Computed values

compound & space group & case & method & result \\
\hline
trigonal W$_2$MoVTe$_8$ & P3m1 & -1.5% (0001) biaxial strain & r2SCAN+rVV10 & V/N 25.3 A^3/atom \\
triclinic C$_6$H$_{12}$As$_2$O$_8$ & P-1 & - & HSE06+D3 & calculated bandgap energy 3.27 eV \\